Computed values

Compound	Symmetry	System	Functional	Result
MnSnVF6(10-10) surface	P-31c, trigonal	Mn (out of MnV) termination above a half-occupied layer of F, a half-occupied layer of F, V (out of MnV) and Sn2F4	r2SCAN+U	filled surface states above valence top 0.23 eV; tensile surface stress averaged over directions 0.5 N/m
low-temperature 4H-strontium manganite(110) surface	-	Sr termination above O	r2SCAN+U	filled surface states above valence top 0.12 eV; empty surface states below conduction bottom 0.26 eV; tensile surface stress averaged over directions 0.2 N/m
silica (SiO2)	C2/c, monoclinic	(100)-oriented surface, SiO termination above O	r2SCAN	filled surface states above valence top 1.59 eV; empty surface states below conduction bottom 0.56 eV; tensile surface stress averaged over directions 2.6 N/m
Ag5SiO4(010) surface	Pnnm, orthorhombic	O termination above 2 O	r2SCAN	filled surface states above valence top 0.13 eV; empty surface states below conduction bottom 0.15 eV; tensile surface stress averaged over directions 0.9 N/m
monoclinic Y2MoO6(010) surface	-	2 O termination above 2 O, 2 O and Y	r2SCAN	filled surface states above valence top 0.43 eV; tensile surface stress averaged over directions 1.0 N/m
silver niobate (AgNbO3)	Pm-3m, cubic	(210)-oriented surface, a half-occupied layer of AgO termination above NbO2	r2SCAN	filled surface states above valence top 0.35 eV; tensile surface stress averaged over directions -0.1 N/m
merwinite (tricalcium magnesium disilicate)	-	(001)-oriented surface, O (out of CaO2) termination above CaO (out of CaO2), Si, SiO2, Ca, CaO3, O, Mg, Mg, O, CaO3, Ca, SiO2, Si, CaO2, CaO2 and Si	r2SCAN	filled surface states above valence top 0.15 eV; empty surface states below conduction bottom 1.00 eV; tensile surface stress averaged over directions 1.3 N/m
Na5WO4N(100) surface	Cmc2_1, orthorhombic	2 Na termination above 2 O	r2SCAN	filled surface states above valence top 0.12 eV; tensile surface stress averaged over directions 0.0 N/m
Ba2SrO3(001) surface	Immm, orthorhombic	Ba termination above O	r2SCAN	filled surface states above valence top 0.21 eV; tensile surface stress averaged over directions 1.2 N/m
Mg3MnO2(BO3)2(11-1) surface	C2/m, monoclinic	O termination above O and O	r2SCAN+U	filled surface states above valence top 0.57 eV; empty surface states below conduction bottom 0.25 eV; tensile surface stress averaged over directions 0.8 N/m
yttrium oxyfluoride (YOF)	P2_1/c, monoclinic	(111)-oriented surface, F termination above O	r2SCAN	filled surface states above valence top 0.23 eV; empty surface states below conduction bottom 0.36 eV; tensile surface stress averaged over directions 2.0 N/m
K2H7P3O9(101) surface	P-1, triclinic	H (out of HO) termination above O, H, HO, P, O (out of HO) and P	r2SCAN	filled surface states above valence top 0.15 eV; tensile surface stress averaged over directions 0.0 N/m
scandium fluoride (ScF3)	P6/mmm, hexagonal	(10-10)-oriented surface, a half-occupied layer of ScF termination above 2 F	r2SCAN	filled surface states above valence top 0.33 eV; tensile surface stress averaged over directions 0.7 N/m
MgSi16O32(001) surface	P2/m, monoclinic	2 O termination above Si2O, Si2O and 2 O	r2SCAN	filled surface states above valence top 0.81 eV; empty surface states below conduction bottom 0.24 eV; tensile surface stress averaged over directions -1.2 N/m
CuMg2AlSe4(001) surface	I-42m, tetragonal	a half-occupied layer of Mg termination above 2 Se	r2SCAN	filled surface states above valence top 0.44 eV; tensile surface stress averaged over directions -0.8 N/m
Ce2N2Se(0001) surface	P-3m1, trigonal	a half-occupied layer of Se termination above Ce	r2SCAN	filled surface states above valence top 0.25 eV; tensile surface stress averaged over directions -0.2 N/m
defect-spinel aluminum sulfide(001) surface	-	2 S termination above 2 Al	r2SCAN	filled surface states above valence top 0.17 eV; tensile surface stress averaged over directions 1.3 N/m
Rb2Co3S4	Ibam	(110) surface, ending in half a plane of Co over 2 S and Rb	r2SCAN	filled surface states above valence top 0.26 eV; empty surface states below conduction bottom 0.18 eV; tensile surface stress averaged over directions 0.1 N/m
ordered SrTe0.75S0.25(010) surface	P2/c, monoclinic	Sr2TeS termination above 2 Sr	r2SCAN+rVV10	filled surface states above valence top 0.13 eV; tensile surface stress averaged over directions 0.5 N/m
LaY3O6(111) surface	Ia-3, cubic	3 O termination above 6 O	r2SCAN	filled surface states above valence top 0.39 eV; empty surface states below conduction bottom 0.64 eV; tensile surface stress averaged over directions 0.8 N/m
Na3Th(PO4)(P2O7)	P-1, triclinic	(010)-oriented surface, O termination above a half-occupied layer of Na and O	r2SCAN	filled surface states above valence top 0.55 eV; empty surface states below conduction bottom 0.22 eV; tensile surface stress averaged over directions 1.4 N/m
layered lithium niobite(10-11) surface	-	a half-occupied layer of Li termination above Nb	r2SCAN	filled surface states above valence top 0.13 eV; empty surface states below conduction bottom 1.49 eV; tensile surface stress averaged over directions 1.7 N/m
Al2Si2O5(OH)4(010) surface	Cc, monoclinic	SiO (out of AlSiO2H) termination above O, O, H, AlOH (out of AlSiO2H) and SiO2	r2SCAN+rVV10	filled surface states above valence top 1.03 eV; tensile surface stress averaged over directions -1.0 N/m
potassium indium diphosphate (KInP2O7)	P2_1/c, monoclinic	(110)-oriented surface, O termination above a half-occupied layer of K2O2 and K	r2SCAN	filled surface states above valence top 0.80 eV; empty surface states below conduction bottom 0.32 eV; tensile surface stress averaged over directions 0.7 N/m
Y2MnS4(010) surface	Cmc2_1, orthorhombic	S termination above S and Y	r2SCAN	filled surface states above valence top 0.29 eV; tensile surface stress averaged over directions 0.9 N/m
lanarkite-type dilead molybdate(100) surface	-	O termination above Mo	r2SCAN	filled surface states above valence top 0.13 eV; tensile surface stress averaged over directions 0.3 N/m
arsenic pentoxide (As2O5)	P4_12_12, tetragonal	(100)-oriented surface, O termination above O and As	r2SCAN	filled surface states above valence top 0.46 eV; tensile surface stress averaged over directions -1.0 N/m
potassium tetrafluoromanganate(II) (K2MnF4)	I4/mmm, tetragonal	(110)-oriented surface, a half-occupied layer of F termination above K2MnF2	r2SCAN+U	filled surface states above valence top 0.12 eV; empty surface states below conduction bottom 0.16 eV; tensile surface stress averaged over directions 0.2 N/m
Ca5Si2O8(CO3)	P21/c	(010) surface, ending in half a plane of Ca4O2 over CaO2, CaO4, O2C, SiO, Ca2Si2O2, SiO, O2C, CaO4, CaO2, Ca4O2 and CaO2	r2SCAN	filled surface states above valence top 0.15 eV; empty surface states below conduction bottom 1.05 eV; tensile surface stress averaged over directions 0.3 N/m
Sr2LaSbO6	P21/c	(10-1) surface, ending in O over O and O	r2SCAN	filled surface states above valence top 0.19 eV; empty surface states below conduction bottom 1.06 eV; tensile surface stress averaged over directions 1.6 N/m
ScAl2F9	P-3m1	(10-10) surface, ending in half a plane of F over AlF, 2 F and ScF	r2SCAN	filled surface states above valence top 0.62 eV; tensile surface stress averaged over directions 0.0 N/m
sphene (calcium titanium silicate)	C2/c, monoclinic	(100)-oriented surface, O termination above O and CaTiSiO	r2SCAN	filled surface states above valence top 0.49 eV; tensile surface stress averaged over directions 2.5 N/m